Computed values

Calculations on a surface Ru atom (bonded to 9 Ru, and to 2 C of the adsorbate; 0.1 Å above the adsorbate-free surface's top heavy atom; one of 2 alike) beside the adsorbed product of the step Ru(EtCp)2 → Ru(EtCp)* + EtCp* on pristine ruthenium (0001) substrate (adsorption density 0.99 nm⁻²) with r²SCAN on r²SCAN+rVV10 geometries (remark: the product may have lower forms) yield a ground-state partial charge on Ru from Bader analysis of 0.06 e and a q_Bader(Ru) with the core hole (hole charge included) of -0.23 e.
Calculations on Ru_N in Ta4N5 [I4/m, no. 87] (energetically preferred site among the inequivalent ones) with r²SCAN yield a net Bader charge of ruthenium of -0.71 e, a local magnetic moment on Ru of 0 μ_B, a relaxation volume ΔV_rel of 7.0 Å^3, a nearest Ru–N separation of 2.44 angstrom and a nearest Ru–Ta separation of 2.50 angstrom.
Calculations on Ru_Mo in Mo3Si (trimolybdenum silicide) [Pm-3n, no. 223] with r²SCAN yield a net Bader charge of ruthenium of -0.61 e, a local magnetic moment on Ru of 0 μ_B, a relaxation volume ΔV_rel of -1.5 Å^3, a nearest Ru–Mo separation of 2.45 angstrom and a nearest Ru–Si separation of 2.72 angstrom.